Calculated properties

MgPbSe2 [C2/m] by GGA-PBEsol => V/N 25 Å3/atom
Zr-Ti-Al compound Zr<sub>2</sub>TiAl<sub>3</sub> [P6<sub>3</sub>/mmc, No. 194], neutral Al on the Ti site (Al<sub>Ti</sub>), 36 atoms per supercell, pure elements as reference by r²SCAN => E<sub>f</sub> -1.1 eV
Bi3 P6 Sb5 Se2 [Cm, No. 8] by r²SCAN (remark: doubtful: it relaxed to a cell whose proportions differ from the given one's by over 8%) => electronic density of states near the Fermi level (within about 0.4 eV) 0.288 states/eV per atom, mixing enthalpy with respect to Pm Bi<sub>4</sub>P<sub>3</sub>Se and Pm Sb<sub>4</sub>P<sub>3</sub>Se -7.098 meV per atom
Y-Zr-Rh compound Y<sub>3</sub>ZrRh<sub>4</sub> [P4/mmm, No. 123], neutral Y vacancy (V<sub>Y</sub>) (14-fold site), 32 atoms per supercell, pure elements as reference by GGA-PBEsol => E<sub>f</sub> 3.2 eV
Mg-Sc-Cu compound MgScCu<sub>2</sub>, thin film exposing the (10-10) face, thickness: approx. 11 Å, indexing: ordered cell by GGA-PBEsol => electronic density of states near the Fermi level (within about 0.2 eV) 0.754 states/eV per atom
Ag3 As1 S4 [Pmn2<sub>1</sub>, No. 31] by evGW0@PBEsol (remark: doubtful) => calculated largest gap near E<sub>F</sub> 0.871 eV
Ca-Zn-Sn compound Ca<sub>6</sub>Zn<sub>5</sub>Sn [Immm, No. 71], neutral Zn vacancy (V<sub>Zn</sub>) (site 2 of 3), supercell of 24 atoms by r²SCAN => average displacement of first-nearest-neighbor atoms away from the defect site 0.009 angstrom, maximum host-atom displacement 0.102 angstrom
Cs2 Pd1 Se1 Te1 [Pmc2<sub>1</sub>, No. 26] by HSE => G<sub>H</sub> 5.50 GPa, Young's modulus E in the Hill approximation 15.29 GPa, VRH Poisson's ratio 0.389, polycrystalline longitudinal elastic wave velocity v<sub>l</sub> 2.375 km/s, speed of sound (shear waves, polycrystal) 1.012 km/s, elastic-constant Debye temperature T<sub>D</sub> 103.4 K
Zr9Mo4O3 [P63/mmc] by CHGNet 0.3.0 (machine-learned potential) => elastic tensor component C<sub>44</sub> 14.96 GPa, VRH Poisson's ratio 0.432
Ga1 In1 N1 Sb1 [Pmn2<sub>1</sub>, No. 31], (100) facet, film thickness 7.6 Å by r2SCAN+SOC => EA 4.0 eV
scandium indium sulfide ScIn<sub>3</sub>S<sub>6</sub> [P2<sub>1</sub>/m, No. 11], neutral In vacancy (V<sub>In</sub>) (site 2 of 3), 40 atoms per supercell, pure elements as reference by HSE (remark: doubtful: it includes the strain energy of another functional's geometry) => E<sub>f</sub> 3.4 eV
rubidium sodium arsenide Rb<sub>2</sub>NaAs [P6<sub>3</sub>/mmc, No. 194], Sn dopant on an As site (Sn<sub>As</sub>), sublattice concentration 1/8 by r²SCAN => ΔE<sub>sub</sub> 1.7 eV